According to Stillinger-Weber (force field), Hg2Zn4S3Se3 (P3m1) (-1% uniaxial strain along [0001]) has a cell volume per atom of 23 Å³ per atom.
According to HSE06 hybrid DFT, In4Ga2P3As3 (P3m1) (at 4 GPa) has a theoretical energy gap of 1.0 eV.
At the GAM level, Pt2Mo-type MoNi2 shows a N(E) within ~0.2 eV of E_F of 0.748 states/eV per atom and an average Fermi velocity of 3.590 10⁵ m/s.
At the PET-MAD-S 1.6 (machine-learned potential) level, AlCNb2 (R-3m) (-1.5% isotropic strain within the (0001) plane) (remark: without LO-TO splitting) shows a highest optical phonon frequency at Γ of 639 1/cm.
According to DFT (PBEsol), Rh2Ru (P-3m1) has a cell volume per atom of 13 Å³ per atom.
According to r2SCAN meta-GGA, GeRe (P2_13) has an electron-phonon resistivity at 300 K of 96 μΩ·cm.
According to SevenNet-l3i5 (machine-learned potential), O8Sc3Y (Cm) (-0.8% isotropic strain within the (010) plane) has a cell volume per atom of 11 Å³ per atom.
At the DFT-LDA level, SSeSnZn (P2/m) shows a max. Γ phonon freq. (computed cell) of 215.2 1/cm.
According to SOGGA, Ga3RhSi2Y3 (P-62m) has a N(E) within ~0.2 eV of E_F of 0.257 states/eV per atom.
According to N12, Se2V (P4_2/mnm) has a N(E) within ~0.2 eV of E_F of 0.908 states/eV per atom, a spin polarisation near the Fermi level of 11.88 % and a maximum site-projected spin moment of 0.207 μB.
According to HSE06 hybrid DFT, Mg2Mn5STe6 (R3m) (remark: not the ground state) has a theoretical energy gap of 1.4 eV.
According to DFT (PBEsol), Ag3F7Hf (Cm) has a Debye temperature derived from elastic moduli of 168.6 K.
At the MS1 level, NOSb (P3_2) shows a cell volume per atom of 17 Å³ per atom.
According to SevenNet-l3i5+D3(BJ) (machine-learned potential), Mg3O5Sr2 (Immm) (uniaxial strain ε = +0.8% along [001]) has an E_strained − E_unstrained of 0.465 meV per atom and a σ_uniaxial (tensile > 0) of 1.424 GPa.
According to WC, BaCu2Sn (R-3m) (in the unit cell of BaAu2Sn) has a theoretical energy gap of 0.0 eV.
At the HSE06 hybrid DFT level, Ge5N8Sn (Pm) shows a formation energy of 0.0 eV per atom.
At the PET-OMAD-S (machine-learned potential) level, CNNb2Ta2 (P3m1) (remark: without LO-TO splitting) shows a highest optical phonon frequency at Γ of 648 1/cm.
At the HSE06 hybrid DFT level, CoPt2Ni (P2/m) (+2.4% biaxial strain in the (001) plane, other dimensions held) shows a theoretical energy gap of 0.0 eV.
At the DFT-LDA level, CdIn2SnSr (I4mm) shows a formation energy of -0.4 eV per atom.
According to HSE06 hybrid DFT, Al3Ca3IrSi2 (P-62m) (remark: doubtful) has a N(E) within ~0.2 eV of E_F of 0.588 states/eV per atom.
According to MS2, In2S (P-3m1) has a theoretical energy gap of 0.0 eV.
At the r²SCAN+D4 level, Al2AsInP2 (I-4m2) (-4.5% (110) biaxial strain, out-of-plane dimension fixed) shows an E_strained − E_unstrained of 56.89 meV per atom and an average in-plane stress (tensile positive) of -9.763 GPa.
At the HISS level, CuPd2Sn4 (R-3m) shows a cell volume per atom of 21 Å³ per atom.
According to r2SCAN meta-GGA, MgTiAg4 (Cmmm) has a frequency of the lowest Γ-point optical mode (negative values denote imaginary frequencies) of 26.58 1/cm.
According to TASK, N3VW2 (Cm) (in the unit cell of TaW2N3) has a N(E) within ~0.2 eV of E_F of 0.560 states/eV per atom.
According to SOGGA, Al2Cu2S2SeTe (P1) has a hole effective mass (harmonic mean over directions) of 0.367 mₑ and a ΔH_mix relative to Cu2Al2SeS3 (C2) and Cu2Al2Te3Se (C2) of 20.42 meV per atom.
At the HSE12 level, Cu2HgZr (Fm-3m) shows a theoretical energy gap of 0.0 eV.
According to PET-OMat-S (machine-learned potential), Br6MnPt (R-3) (remark: not the ground state) has a formation energy of -0.6 eV per atom.
At the MACE-MPA-0 (machine-learned potential) level, Al2CO (R-3m) (+2% isotropic strain within the (11-20) plane) shows an E_strained − E_unstrained of 7.672 meV per atom and an average in-plane stress (tensile positive) of 5.650 GPa.
According to LMBJ, CaCl2I2Rb2 (I4/mmm) has an electron band mass of 1.07 mₑ.
According to PET-OMat-S (machine-learned potential), In7Pb2 (P-31m) has a frequency of the lowest Γ-point optical mode (negative values denote imaginary frequencies) of 14.93 1/cm.
At the BLYP level, NaIrS2 (R3m) shows an electron band mass of 0.38 mₑ.